DFT results

- potassium zinc antimonide K₄ZnSb₂ [R-3m]: PET-OMAD-S+D3(BJ) (machine-learned potential) lowest optical phonon at the zone centre (negative if imaginary) 21.42 cm⁻¹
- stannite Cu2ZnGeS4 [I-42m], -0.5% biaxial strain in the (001) plane: CHGNet 0.3.0 (machine-learned potential) lowest optical phonon at the zone centre (negative if imaginary) 57.99 cm⁻¹
- GeV₂S₄Se₂ [P-3m1]: r²SCAN+rVV10 lowest optical phonon at the zone centre (negative if imaginary) 25.60 cm⁻¹
- Ni3Sn [P63/mmc], +2.4% uniaxial strain along [1-100], other dimensions held: HSE06 lowest optical phonon at the zone centre (negative if imaginary) 94.45 cm⁻¹
- calcium aluminum niobium oxide Ca₂AlNbO₆ [I4/m], on the lattice of Sr2AlNbO6: r2SCAN lowest optical phonon at the zone centre (negative if imaginary) -102.6 cm⁻¹
- ScLi₂O₂F [P-3m1]: PBEsol lowest optical phonon at the zone centre (negative if imaginary) 128.3 cm⁻¹, mean electronic relative permittivity 3.455, long-wavelength refractive index (mean over directions) 1.859, birefringence (extraordinary less ordinary index) -0.255
- Hg₇STe₆ [R-3m]: PBEsol lowest optical phonon at the zone centre (negative if imaginary) -62.31 cm⁻¹
- intermetallic AgNi₇ [P4/mmm]: PBEsol lowest optical phonon at the zone centre (negative if imaginary) 77.37 cm⁻¹